Calculated properties

Q: What does r2SCAN+rVV10 give for monoclinic La2GaN3 (space group C2/c)?
A: The shear modulus G is 67 GPa and the Young's modulus (Y) is 173 GPa.